When BaCaAl4O8 (Imm2) is calculated with hybrid DFT (HSE06), the net moment is 0.0 μB/atom.

When AlZrF₆ (#225) is calculated with DFT (PBE), the net moment is 0.1 μB/atom.

When hP16-WB₃ is calculated with DFT (PBE), the net moment is 0.0 μB/atom.

We ran DFT (r2SCAN) on Na₅ReO₆ (#12) and found that its net moment is 0.0 μB/atom.

We ran DFT (r2SCAN) on Lu₄AgCu₃O₁₂ (#6) and found that its net moment is 0.0 μB/atom.

When Cs₂TlBi (#225) is calculated with DFT (PBE), the net moment is 0.0 μB/atom.

When KNiPO4·H2O (Pmn21) is calculated with r2SCAN+rVV10, the net moment is 0.0 μB/atom.

We ran r2SCAN+rVV10 on ordered K₀.₅Li₁.₅S (#129) and found that its net moment is 0.0 μB/atom.

We ran r2SCAN+rVV10 on Gd(OH)₃·H₂O (#4) and found that its net moment is 0.0 μB/atom.

When Cs₂BeCo₂Te₄ (#134) is calculated with r2SCAN+rVV10, the net moment is 0.0 μB/atom.

When TlNiO₃ (#14) is calculated with r2SCAN+U, the net moment is 0.2 μB/atom.

When CrO(SeO₄) (#15) is calculated with r2SCAN+rVV10, the net moment is 0.3 μB/atom.